DFT results

HSE06 hybrid DFT predicts that interstitial H near the interface of Si3N4 on the polar faces of GaN (5.0 Å into the amorphous Si3N4 from interface 1, the Ga face, (0001), of GaN against Si3N4, bonded to 1 N at charge +1, bonded to 1 Si at charge -1) (remark: one site in one model; its depth differs with its charge; this method missed its lab check; includes rebonding) has a mass-weighted displacement ΔQ between the charge states (+1/-1) of 5.4 amu^½ Å.